formula & space group & method & bulk modulus [GPa] \\
\hline
La$_{3}$SbHO$_{2}$Cl & P4/nmm, tetragonal & r2SCAN+rVV10 & 70 \\
KTl$_{7}$U$_{2}$O$_{10}$ & P1, triclinic & DFT (r2SCAN) & 37 \\
NdGaCl$_{4}$ & I4$_{1}$/amd, tetragonal & r2SCAN+rVV10 & 38 \\
RhTi3Se6 & P-31m & DFT (r2SCAN) & 76 \\
MoNiB & Pnma & DFT (r2SCAN) & 310 \\
La$_{3}$Pd$_{2}$Ga & Cmcm, orthorhombic & DFT (r2SCAN) & 62 \\
Ba$_{2}$CaBeO$_{4}$ & P2$_{1}$/c, monoclinic & r2SCAN+rVV10 & 83 \\
Sc$_{4}$C$_{2}$SbF$_{2}$ & P6$_{3}$/mmc, hexagonal & DFT (r2SCAN) & 105 \\
B$_{2}$TeO$_{6}$ & P$\bar{1}$, triclinic & r2SCAN+rVV10 & 53 \\
Ba$_{3}$PbSn$_{4}$O$_{12}$ & P4mm, tetragonal & DFT (r2SCAN) & 152 \\
Pt$_{3}$Rh$_{6}$Se$_{16}$ & P$\bar{1}$, triclinic & r2SCAN+rVV10 & 72 \\
Mn$_{2}$PtAg & P4/mmm, tetragonal & DFT (r2SCAN) & 124 \\
LuY$_{2}$AlO$_{6}$ & P2$_{1}$/c, monoclinic & DFT (r2SCAN) & 186 \\
ScIn$_{7}$O$_{12}$ & C2/c, monoclinic & DFT (r2SCAN) & 171 \\
NaIn$_{6}$Sb$_{6}$ & R$\bar{3}$m, rhombohedral & r2SCAN+rVV10 & 41 \\
NaTe$_{2}$ & I4/mcm, tetragonal & DFT (r2SCAN) & 27 \\
W8C7 & P-6m2 & DFT (r2SCAN) & 372 \\
HgAl$_{2}$F$_{6}$ & Fd$\bar{3}$m, cubic & DFT (r2SCAN) & 93 \\
SrRhGe$_{3}$ & Cmmm, orthorhombic & DFT (r2SCAN) & 82 \\
AgIn$_{5}$V$_{6}$O$_{24}$ & P$\bar{1}$, triclinic & r2SCAN+U & 80 \\
KSnP & P6$_{3}$mc, hexagonal & DFT (r2SCAN) & 31 \\
TlNi15CrSi7O32 & Cm & r2SCAN+U & 211 \\
Pb$_{11}$In$_{6}$SnTe$_{12}$I$_{6}$ & P2, monoclinic & r2SCAN+rVV10 & 29 \\
Sr$_{3}$Ge$_{2}$O$_{7}$ & I4/mmm, tetragonal & DFT (r2SCAN) & 152 \\